HSE06 + spin-orbit coupling predicts that electrons in Mg(NO3)2·2H2O (P21/c) has a Seebeck coefficient at 600 K and a carrier concentration of 1e+18 cm⁻³ of -762 μV K⁻¹, a Seebeck coefficient at 600 K and a carrier concentration of 1e+19 cm⁻³ of -563 μV K⁻¹, a Seebeck coefficient at 600 K and a carrier concentration of 1e+20 cm⁻³ of -366 μV K⁻¹ and a Seebeck coefficient at 600 K and a carrier concentration of 1e+21 cm⁻³ of -173 μV K⁻¹.